First-principles data

DFT-HSE06 run on orthorhombic La2Ir5Ni5 (Pmmm, no. 47) finished: ΔH_f = -0.37 eV atom⁻¹
rev-vdW-DF2 run on monoclinic Ga2AlInTeSeS2 (Cm, no. 8) finished: ΔH_f = -0.59 eV atom⁻¹
PET-MAD-S 1.6 (machine-learned potential) run on orthorhombic Pd8GaGe2 (Immm, no. 71) finished: ΔH_f = -0.48 eV atom⁻¹
DFT-PBEsol run on tetragonal CsTl2NbTe4 (I-42m, no. 121) finished: ΔH_f = -0.43 eV atom⁻¹
DFT-HSE06 run on IrCo7Ni2 (C2/m) (remark: doubtful: it includes the strain energy of another functional's geometry) finished: ΔH_f = -0.08 eV atom⁻¹
optPBE-vdW run on orthorhombic SnSeCNF (Pnma, no. 62) finished: ΔH_f = -0.62 eV atom⁻¹
DFT-r2SCAN run on monoclinic CdHg2Se3 (Cc, no. 9) finished: ΔH_f = -0.41 eV atom⁻¹
DFT-r2SCAN run on trigonal GaAlB2N4 (P3m1, no. 156) finished: ΔH_f = -0.83 eV atom⁻¹
MACE-MPA-0 (machine-learned potential) run on orthorhombic Pb2Sn4TeSSe4 (Cmmm, no. 65) finished: ΔH_f = -0.43 eV atom⁻¹
SevenNet-l3i5 (machine-learned potential) run on normal spinel MgGa2O4 finished: ΔH_f = -2.13 eV atom⁻¹
PET-MAD-S 1.6 (machine-learned potential) run on hexagonal In2PAs (P-6m2, no. 187) finished: ΔH_f = -0.04 eV atom⁻¹
DFT-PBEsol run on orthorhombic HfAuIn (Cmcm, no. 63) finished: ΔH_f = -0.35 eV atom⁻¹
DFT-PBEsol run on tetragonal Zr5Ni3 (P-4m2, no. 115) finished: ΔH_f = -0.12 eV atom⁻¹
rev-vdW-DF2 run on monoclinic HfZr2Se2Te4 (Cm, no. 8) finished: ΔH_f = -1.02 eV atom⁻¹
MACE-MPA-0 (machine-learned potential) run on La4NP2Bi (Cmcm) finished: ΔH_f = -1.40 eV atom⁻¹
vdW-DF3-opt2 run on tetragonal BaCaGa (P4/nmm, no. 129) (remark: doubtful: it includes the strain energy of another functional's geometry) finished: ΔH_f = -0.33 eV atom⁻¹
rSCAN run on hexagonal W3PN2 (P-62c, no. 190) (remark: doubtful: it includes the strain energy of another functional's geometry) finished: ΔH_f = -0.02 eV atom⁻¹
DFT-r2SCAN run on monoclinic BaBiBO4 (C2/m, no. 12) finished: ΔH_f = -2.38 eV atom⁻¹
MACE-MPA-0 (machine-learned potential) run on monoclinic Ga2Si2O7 (C2/m, no. 12) finished: ΔH_f = -2.47 eV atom⁻¹
vdW-DF2 run on trigonal Li2IrI6 (P-31m, no. 162) finished: ΔH_f = -0.98 eV atom⁻¹
r2SCAN+rVV10 run on monoclinic La2CrO6 (C2/c, no. 15) finished: ΔH_f = -3.08 eV atom⁻¹
DFT-PBEsol run on monoclinic Mn3Rh2Se8 (C2/m, no. 12) (remark: not the ground state) finished: ΔH_f = -0.36 eV atom⁻¹
PET-MAD-S 1.6 (machine-learned potential) run on tetragonal Hf2Pt2GaBi (I-42d, no. 122) finished: ΔH_f = -0.90 eV atom⁻¹
GAM run on Zr2N2O (I4/mmm) (remark: doubtful: it includes the strain energy of another functional's geometry) finished: ΔH_f = -1.64 eV atom⁻¹